Computed values

tungsten aluminum nitride WAlN$_{2}$ (P3m1)
functional: DFT-PBE
volume: 11.3 Å³ per atom

palladium monosilicide (P2$_{1}$3), As-on-Si substitution, 1 of 16 replaced
functional: revTPSS
remark: doubtful: it includes the strain energy of another functional's geometry
substitution energy: 0.54 eV

ordered Mg$_{0.5}$Zn$_{0.5}$Te(11$\bar{2}$0) surface (P3m1), 13.4 Å thick
functional: PBE0@PBE
ionization potential: 6.40 eV

Ga2Al3 (C2/m), (010) surface, 10.3 Å film
functional: DFT-r2SCAN
computed band gap: 0.00 eV

carbon(110) surface (Fd$\bar{3}$m), H-terminated 5.0 Å slab
functional: DFT-PBEsol
ionization potential: 3.49 eV

intermetallic Th$_{2}$Zn (I4/mcm)
functional: DFT-r2SCAN
formation energy: -0.18 eV per atom

W$_{3}$GeSi$_{5}$ (Cm), neutral vacancy on the Si sublattice (site 3 of 5), supercell size: 27 atoms
functional: DFT-PBE
density of states within about 0.4 eV of the Fermi level: 0.328 states/eV per atom

ilmenite zinc metastannate, Ga-on-Zn substitution, 1 of 8 replaced
functional: MACE-MPA-0 (machine-learned potential)
substitution energy: -0.52 eV

InAlP2 (P-4m2), Sn substituting for Al, 1 in 8
functional: DFT-PBEsol
lattice constant a: 4.036 Å
lattice constant c: 5.700 Å
mean distance from the doped site to its 4 nearest neighbours: 2.592 Å
change in volume per atom: 2.021 %

hexagonal pentatantalum trisilicide (P6$_{3}$/mcm), neutral vacancy on the Si sublattice, 32-atom supercell, Ta-rich conditions
functional: DFT-PBE
remark: doubtful: it includes the strain energy of another functional's geometry
formation energy: 1.95 eV

bcc tungsten(110) surface, 11.2 Å thick
functional: DFT-PBEsol
work function: 4.90 eV
lab value: work function = 5.25 eV (bcc, single crystal, (110) face, field emission retarding potential)

intermetallic Al$_{2}$CoCu(110) surface (P4/mmm), 4.0 Å thick
functional: DFT-r2SCAN
remark: doubtful: it includes the strain energy of another functional's geometry
surface energy: 1.86 J/m²

niobium phosphide (I4$_{1}$md), biaxially strained by +1% in the (001) plane
functional: DFT-PBE
computed gap between filled and empty levels: 0.000 eV

Hf2TiN3 (P-3m1), (10-10) surface, 10.9 Å film
functional: DFT-PBE
work function: 3.97 eV

ordered Na$_{2}$AgSb$_{0.5}$As$_{0.5}$ (Amm2)
functional: HSE06@PBE
computed band gap: 1.13 eV

Ag2PdSn (P3m1), (11-20) surface, 6.1 Å film
functional: DFT-r2SCAN
remark: doubtful: it includes the strain energy of another functional's geometry
surface energy: 0.72 J/m²

gallium scandium oxide GaScO$_{3}$ (C2/m)
functional: DFT-HSE06
computed band gap: 5.10 eV

ordered CdGe$_{0.5}$Si$_{0.5}$O$_{3}$ (R3)
functional: PBE+D3(BJ)
volume: 11.1 Å³ per atom

silver copper bromide AgCuBr$_{2}$ (R3m)
functional: DFT-PBE
volume: 27.2 Å³ per atom

tetragonal molybdenum dioxide, In-on-Mo substitution, 1 of 8 replaced
functional: DFT-PBE
density of states within about 0.4 eV of the Fermi level: 0.431 states/eV per atom
spin polarisation near the Fermi level: 49.52 %
net spin moment of the cell: 12.66 μB
largest spin moment on one atom: 1.814 μB

Zn$_{2}$NCl(010) surface (Pna2$_{1}$), 10.9 Å thick
functional: DFT-HSE06
electron affinity: 3.61 eV

iron nickel boride FeNiB$_{2}$ (P2$_{1}$/m), (010) surface, 6.0 Å thick
functional: rev-vdW-DF2
remark: doubtful: it includes the strain energy of another functional's geometry
surface energy: 3.26 J/m²

NbV2SnO8 (Immm)
functional: DFT-r2SCAN
density: 5.561 g/cm³
mean distance to the nearest neighbour: 1.970 Å
lattice constant a: 6.193 Å
lattice constant b: 6.498 Å
lattice constant c: 6.552 Å
mean distance from Sn to its 6 nearest neighbours: 2.063 Å

ordered Ge$_{0.75}$Si$_{0.25}$(10$\bar{1}$0) surface (P6$_{3}$mc), H-terminated 10.3 Å slab
functional: DFT-PBEsol
distance between the film's outermost nuclei other than H: 9.127 Å
shortest distance between two atoms other than H: 2.389 Å